r²SCAN+D3(BJ)+SOC gives TaNb$_{2}$S$_{6}$H$_{3}$ [Cm] a calculated band gap E$_{g}$ of 1.94 eV.